{"compound": "ordered Mg0.75Hg0.25S", "space_group": "Pmn21, orthorhombic", "system": "Ga substituting for Mg (GaMg) (site 2 of 2), 1 in every 12 substituted", "method": "PET-OMat-S (machine-learned potential)", "substitutional energy [eV]": 1.87}
{"compound": "Hf-Nb-Rh compound HfNbRh6", "space_group": "P-6m2, hexagonal", "system": "Ru substituting for Rh (RuRh) (site 2 of 2), 1 in every 18 substituted", "method": "r2SCAN+SOC", "average DOS within approximately ±0.4 eV of the Fermi level [states/eV per atom]": 0.797}
{"compound": "AgP2VS6", "system": "neutral P-on-S antisite (site 2 of 3) in a sheet, 20-atom cell", "method": "DFT (LDA)", "remark": "not the ground state; doubtful", "E_vac − EF [eV]": 5.64}
{"compound": "AgAlS2O8", "space_group": "C2/m", "method": "DFT-PBEsol", "highest zone-center phonon frequency of the computed cell [cm^-1]": 1222}
{"compound": "In2AlAs2Sb", "space_group": "I-4m2", "method": "SCAN+rVV10", "remark": "doubtful: it includes the strain energy of another functional's geometry", "E_f [eV atom⁻¹]": -0.29}
{"compound": "NbTaCN", "space_group": "P3m1, trigonal", "system": "F substituting for N (FN), doped with 11.1% fluorine", "method": "DFT (r2SCAN)", "a-axis lattice constant [angstrom]": 3.000, "lattice parameter c [angstrom]": 5.775, "average nearest-neighbor distance at the 6-coordinate dopant site [angstrom]": 2.349, "ΔV/V (per-atom volumes) [%]": 0.789}
{"compound": "ordered Sc0.8Ga0.2N", "space_group": "Immm, orthorhombic", "system": "(010) surface, film thickness 4.5 Å", "method": "hybrid DFT (HSE06)", "remark": "doubtful: it includes the strain energy of another functional's geometry", "E_surf [J/m²]": 1.11}
{"compound": "Pd-Ag compound Pd2Ag7", "space_group": "P-31m, trigonal", "system": "(10-10) surface, film thickness 4.3 Å", "method": "GAM", "remark": "doubtful: it includes the strain energy of another functional's geometry", "E_surf [J/m²]": 0.85}